With DFT-PBEsol, we obtain for Nb substituting for Zr in ZrRh3Zn2 (P-3m1) (1 in 6) a mean density of states in a window of roughly ±0.4 eV centred on EF of 0.365 states/eV per atom.

With DFT (LDA), we obtain for a neutral Nb-site vacancy (V_Nb) in hexagonal NbMoSe2Te2 (P-6m2) (24-atom cell, from the pure elements) (remark: doubtful: it includes the strain energy of another functional's geometry) a formation energy of 4.63 eV.

With DFT-HSE06, we obtain for a neutral Br-site vacancy (V_Br) (5-fold site) in monoclinic Cs5Br3I2 (C2/m) (30-atom cell, from the pure elements) (remark: doubtful: it includes the strain energy of another functional's geometry) a formation energy of 4.16 eV.

With r2SCAN+D3(BJ), we obtain for a 2D sheet of h-ditungsten trinitride (1 layer) a mean density of states in a window of roughly ±0.2 eV centred on EF of 0.358 states/eV per atom.

With DFT (LDA), we obtain for a neutral O-site vacancy (V_O) (site 2 of 5) in triclinic Fe2B2O5 (iron(II) pyroborate) (P-1) (36-atom cell) a mean density of states in a window of roughly ±0.4 eV centred on EF of 0.337 states/eV per atom, a spin polarization ratio near the Fermi energy of -84.85 %, a net spin magnetisation per cell of 31.77 Bohr magnetons and a max. atomic spin moment ms of 3.666 Bohr magnetons.

Calculations on a (110)-oriented tetragonal MgZrNi2Bi2 surface (I-42d) (6.6 Å film) with DFT-PBEsol yield a calculated band-gap energy of 0.00 eV.

Calculations on a (110)-oriented cubic ScAgZnAl surface (F-43m) (9.1 Å film) with DFT-PBEsol yield a work function Φ of 4.25 eV.

Calculations on substitutional Si on the Sb site (Si_Sb) (site 1 of 3) in monoclinic Ga7P4Sb3 (Cm) (1 in 9) with DFT-r2SCAN yield an a of 6.974 Å, a lattice parameter b of 4.028 Å, a c lattice constant of 23.40 Å, a mean dopant-site bond length (CN = 4) of 2.364 Å and a ΔV_atom/V_atom of -1.809 %.